Calculated properties

formula & symmetry & system & theory & remark & result \\
\hline
diiron silicide & I4/mmm, No. 139 & (001) surface, 17.6 Å film & DFT-r2SCAN & - & electronic density of states near the Fermi level (within about 0.2 eV) 0.713 states/eV per atom; spin polarization ratio near the Fermi energy -37.11 %; maximum site-projected spin moment 2.570 μ_B \\
HfRu & - & (110)-oriented slab, about 11 Å thick & DFT-PBE & - & electronic density of states near the Fermi level (within about 0.2 eV) 0.585 states/eV per atom \\
zirconium diphosphide & Pnma, No. 62 & (010) surface, 3.5 Å film & DFT-PBE & doubtful & electronic density of states near the Fermi level (within about 0.2 eV) 0.305 states/eV per atom \\
orthorhombic dimolybdenum carbide & - & (001) surface, 10.4 Å film & optB88-vdW & - & electronic density of states near the Fermi level (within about 0.2 eV) 0.761 states/eV per atom \\
1T-CrTe2 & P-3m1 & sheet, 2 layers & DFT-PBEsol & - & electronic density of states near the Fermi level (within about 0.2 eV) 0.638 states/eV per atom; spin polarization ratio near the Fermi energy 48.94 %; maximum site-projected spin moment 2.619 μ_B \\
niobium monosulfide & P$\bar{6}$m2, No. 187 & - & DFT-r2SCAN & - & electronic density of states near the Fermi level (within about 0.2 eV) 0.599 states/eV per atom; mean Fermi velocity ⟨v$_{F}$⟩ 5.780 10⁵ m/s \\
TiW$_{7}$ & Cmmm, No. 65 & (010) surface, 8.9 Å film & DFT-PBEsol & - & electronic density of states near the Fermi level (within about 0.2 eV) 0.821 states/eV per atom \\
ZrVSi & P4/nmm & (100) surface, 3.7 Å film & DFT-PBE & - & electronic density of states near the Fermi level (within about 0.2 eV) 1.337 states/eV per atom \\